gaseous WOF, name: fluorooxotungsten / G0W0@ωB97X-D3(BJ)//ωB97X-D3(BJ) (remark: not checked against measurements) / binding energy of occupied level 1, counted from the highest, with levels of like energy grouped: 9.5 eV / binding energy of occupied level 2, counted from the highest, with levels of like energy grouped: 9.7 eV / binding energy of occupied level 3, counted from the highest, with levels of like energy grouped: 9.9 eV / binding energy of occupied level 4, counted from the highest, with levels of like energy grouped: 12.8 eV / binding energy of occupied level 5, counted from the highest, with levels of like energy grouped: 13.1 eV / binding energy of occupied level 6, counted from the highest, with levels of like energy grouped: 13.1 eV
COOH(ads) on Rh(111) with an initial EtCp coverage of 1.9 per nm², periodic surface cell of 1.57 square nanometres / rev-vdW-DF2 / Bader charge on the adsorbate (net): -0.38 e / work function change upon adsorption, ΔΦ: 0.17 eV / upper end of the adsorbate's harmonic vibrational spectrum: 3495 cm^-1
a-SiO$_2$/a-InGaZnO$_4$ stack (model 2), O atom (bonded to 1 Zn at 1.90 Å, 1 Mg at 1.96 Å and 1 In at 2.07 Å; bonded to the added Mg; 2.1 Å into the amorphous InGaZnO4 from the interface) at Mg on Ga's site with added H (charge 0; 3.3 Å into the amorphous InGaZnO4 from the interface) in a stack / r2SCAN ΔSCF on HSE06 geometries (remark: atoms' shifts narrowly missed their lab check; one small model of the interface) / O 1s binding energy shift relative to the average inside the defect-free amorphous InGaZnO$_4$: -0.54 eV
monoclinic HfO2 [P21/c], Ba on Hf's site next to interstitial Cu, charge +1, spin 1, about C1 symmetry, nucleus: Ba with 8 O at 2.38 to 3.25 Å, part of the defect, 3.16 Å from the atom with the most spin / DD-PBE0 on HSE06 geometries / C$_Q$(¹³⁷Ba): -125 MHz / ∫(ρ↑ − ρ↓) dV over the atom's Voronoi cell: 0.023 electrons
gaseous Se(OH), name: hydroxoselenium / G0W0@ωB97X-D3(BJ)//ωB97X-D3(BJ) (remark: not checked against measurements) / binding energy of occupied level 7, counted from the highest, with levels of like energy grouped: 17.0 eV / binding energy of occupied level 8, counted from the highest, with levels of like energy grouped: 17.3 eV / binding energy of occupied level 9, counted from the highest, with levels of like energy grouped: 21.5 eV / binding energy of occupied level 10, counted from the highest, with levels of like energy grouped: 22.4 eV / binding energy of occupied level 11, counted from the highest, with levels of like energy grouped: 32.3 eV
α-quartz silicon(IV) oxide [P3$_2$21], F$_{\mathrm{O}}$–H$_{\mathrm{i}}$, total magnetization (μB): 0 for q = +2, 1 for q = +1, metastable minimum for q = +1 / HSE06 (remark: one charge is never the lowest (negative U); the pair isn't bound at some charges; such energies were too low in their lab check) / vertical absorption energy for exciting an electron from the defect at charge +1 to the conduction band: 5.91 eV / E$_{em}$^vert (h⁺ capture, initial q = +1): 1.91 eV
AuAl$_2$ (gold dialuminide) [Fm-3m], free-standing 0.85 nm thick (110) film, conduction along [1-10] at 300 K, 4 atomic planes thick / RPBE on rescaled r2SCAN geometries (remark: not checked against measurements) / width-normalized ballistic conductance: 7.78 G₀/nm / area-normalized ballistic conductance: 0.699 ×10¹⁵ S/m² / ballistic conductance per unit area normalised by its bulk value: 1.00 / fraction of bulk conductivity at the same constant scattering time: 0.694
beta-trisilicon tetranitride, Si$_{\mathrm{N}}$–Si$_{\mathrm{N}}$, charge +1, spin 1/2, on the N site with 3 Si at a mean 1.73 Å and the N site with 3 Si at a mean 1.73 Å, about C3 symmetry, nucleus: Si with 4 Si at 2.20 to 2.43 Å, part of the defect, 2.43 Å from the atom with the most spin / DD-PBE0 on HSE06 geometries (remark: this charge is never the stable one) / ∫(ρ↑ − ρ↓) dV over the atom's Voronoi cell: 0.318 electrons